ZrTi2H4 (Fd-3m) (r2SCAN structure) was studied in LAK (remark: its Fermi surface is small, so slight doping could change this greatly), where its ρλ at constant λ equals 254 ×10⁻¹⁶ Ω m².

Within HSE06, La2Li2Ge3 (Cmcm) (r2SCAN structure, axes a < c < b) is found to have a (ρ₀λ)_a, constant mean free path of 61.1 ×10⁻¹⁶ Ω m², a resistivity–mean free path product for transport along b, constant-λ approximation of 166 ×10⁻¹⁶ Ω m², a ρ₀λ product along c (constant mean free path approximation) of 61.8 ×10⁻¹⁶ Ω m² and a resistivity times electron mean free path (same λ for all states, from the directional mean of the conductivity) of 77.7 ×10⁻¹⁶ Ω m².

Within LAK, Hf5Si3 (P6_3/mcm) (r2SCAN structure) is found to have a (ρ₀λ)_a, constant mean free path of 29.7 ×10⁻¹⁶ Ω m², a ρ₀λ product along c (constant mean free path approximation) of 16.4 ×10⁻¹⁶ Ω m² and a resistivity times electron mean free path (same λ for all states, from the directional mean of the conductivity) of 23.4 ×10⁻¹⁶ Ω m².

Within PBEsol, In2Au4K (I4/mcm) (r2SCAN structure) is found to have a (ρ₀λ)_a, constant mean free path of 28.4 ×10⁻¹⁶ Ω m², a ρ₀λ product along c (constant mean free path approximation) of 10.5 ×10⁻¹⁶ Ω m² and a resistivity times electron mean free path (same λ for all states, from the directional mean of the conductivity) of 18.2 ×10⁻¹⁶ Ω m².

CdHg2 (I4/mmm) (r2SCAN structure) was studied in PBEsol (remark: the lattice has imaginary phonons at 295 K in one or more functionals), where its (ρ₀λ)_a, constant mean free path equals 12.5 ×10⁻¹⁶ Ω m², its ρ₀λ product along c (constant mean free path approximation) equals 9.20 ×10⁻¹⁶ Ω m² and its resistivity times electron mean free path (same λ for all states, from the directional mean of the conductivity) equals 11.2 ×10⁻¹⁶ Ω m².

L12 Rh3Ta (Pm-3m) (r2SCAN structure) was studied in r²SCAN with spin–orbit coupling, where its ρλ at constant λ equals 10.1 ×10⁻¹⁶ Ω m².

Within r²SCAN, W2CoB2 (Immm) (r2SCAN structure, axes a < b < c) is found to have a (ρ₀λ)_a, constant mean free path of 10.3 ×10⁻¹⁶ Ω m², a resistivity–mean free path product for transport along b, constant-λ approximation of 8.34 ×10⁻¹⁶ Ω m², a ρ₀λ product along c (constant mean free path approximation) of 14.8 ×10⁻¹⁶ Ω m² and a resistivity times electron mean free path (same λ for all states, from the directional mean of the conductivity) of 10.6 ×10⁻¹⁶ Ω m².

Within r²SCAN with spin–orbit coupling, Pt2YSi2 (I4/mmm) (r2SCAN structure) is found to have a (ρ₀λ)_a, constant mean free path of 13.5 ×10⁻¹⁶ Ω m², a ρ₀λ product along c (constant mean free path approximation) of 10.1 ×10⁻¹⁶ Ω m² and a resistivity times electron mean free path (same λ for all states, from the directional mean of the conductivity) of 12.1 ×10⁻¹⁶ Ω m².

Sn3CuZr5 (P6_3/mcm) (r2SCAN structure) was studied in r²SCAN, where its (ρ₀λ)_a, constant mean free path equals 35.6 ×10⁻¹⁶ Ω m², its ρ₀λ product along c (constant mean free path approximation) equals 11.0 ×10⁻¹⁶ Ω m² and its resistivity times electron mean free path (same λ for all states, from the directional mean of the conductivity) equals 20.4 ×10⁻¹⁶ Ω m².

AgCa (Cmcm) was studied in TASK (remark: not checked against measurements), where its (ρ₀λ)_a, constant mean free path equals 17.4 ×10⁻¹⁶ Ω m², its resistivity–mean free path product for transport along b, constant-λ approximation equals 15.6 ×10⁻¹⁶ Ω m², its ρ₀λ product along c (constant mean free path approximation) equals 10.3 ×10⁻¹⁶ Ω m² and its ρλ averaged over directions at constant λ equals 13.7 ×10⁻¹⁶ Ω m².

Ag2LiGe (Fm-3m) (r2SCAN structure) was studied in LAK, where its ρλ at constant λ equals 11.6 ×10⁻¹⁶ Ω m².

TaInS2 (P-6m2) (r2SCAN structure) was studied in PBEsol, where its (ρ₀λ)_a, constant mean free path equals 19.0 ×10⁻¹⁶ Ω m², its ρ₀λ product along c (constant mean free path approximation) equals 34.9 ×10⁻¹⁶ Ω m² and its resistivity times electron mean free path (same λ for all states, from the directional mean of the conductivity) equals 22.4 ×10⁻¹⁶ Ω m².